PBEsol run on BaAu2 [P6/mmm], neutral Ba vacancy, 36-atom cell finished: near-Fermi-level density of states (DOS, window half-width ≈ 0.4 eV) = 0.284 states/eV per atom